Simulation summary

Crystal	Symmetry	Functional	E_f [eV per atom]
SrIn2WTe6	P-1	r²SCAN	-0.54
trigonal Ca1 Hf2 Mn1 Se6	P312	r²SCAN	-1.54
LaTm3Se3S3	I213	r²SCAN	-2.27
orthorhombic Cr1 F7 Mn1	Cccm	r2SCAN+U+rVV10	-2.58
orthorhombic O5 Ra2 Rh1	Pnma	r²SCAN	-1.85
Co6RhPd	Fm-3m	r²SCAN	0.03
NaBaAlO3	C2/c	r²SCAN	-2.79
monoclinic Fe6 La4 O15	Cm	r²SCAN	-2.50